Computed values

r2SCAN meta-GGA gives a Be4B contact on InGaP2(001) an interface energy of 0.75 J/m².